First-principles data

When Ru2Pt in R32, no. 155 is calculated with PBEsol, the density of states within about 0.2 eV of the Fermi energy is 1.069 states/eV per atom. We ran r2SCAN on SiO2 in P6222, no. 180 (under biaxial strain of -1% in the (10-10) plane) and found that its total energy per atom referenced to zero strain is 2.131 meV/atom and its mean biaxial stress (tension positive) is -2.242 GPa. When La2BiAl3O9 in P-3m1, no. 164 is calculated with WC (remark: doubtful), the effective mass of electrons is 0.44 mₑ. When HfNb2N3 in C2/m, no. 12 is calculated with r2SCAN, the average volume per atom is 11 Å³ per atom. We ran r2SCAN on ordered CdS0.5Te0.25Se0.25 in Amm2, no. 38 and found that its average volume per atom is 29 Å³ per atom. When MnFeCo3Pd3 in P4mm, no. 99 (using the MnFeCo3Ni3 cell parameters) is calculated with AM05, the net magnetization is 1.0 μ_B/atom. When a freestanding sheet of NiSe (+2% in-plane biaxial strain) is calculated with r2SCAN, the density of states within about 0.2 eV of the Fermi energy is 1.096 states/eV per atom. Experimentally, Si (Ia-3) has a bulk modulus of 117 GPa (Si-III (bc8), pressure derivative fixed at 5, compression). We ran PBEsol on BC8 Si and found that its bulk elastic modulus is 92 GPa. When Co4Ni3Cu in Pmmm, no. 47 ([010] axis strained uniaxially by -1.5%) is calculated with LDA, the lattice parameter along the a axis is 3.418 Å, the b is 3.460 Å, the c-axis length is 6.841 Å, the ρ is 9.758 g/cm³, the average nearest-neighbor distance ⟨d_NN⟩ is 2.408 Å and the d_min(Co–first shell) is 2.406 Å. When cubic perovskite SrCoO3 (under biaxial strain of -2.4% in the (001) plane, other dimensions fixed) is calculated with HSE06, the calculated energy gap is 0.0 eV. We ran r2SCAN on NbCu5 in R-3c and found that its lattice parameter along the a axis is 4.547 Å, its c-axis length is 25.56 Å, its ρ is 8.941 g/cm³ and its average nearest-neighbor distance ⟨d_NN⟩ is 2.548 Å. When Mg2Cd2CaZnS6 in Cm, no. 8 is calculated with PBEsol, the ε(0) is 8.